Computed values

Formula; Space group; Case; Method; Density of states within about 0.4 eV of the Fermi level [states/eV per atom]
cubic YB6; Pm-3m; C substituting for B (CB), with 16.7% carbon; PBEsol; 0.238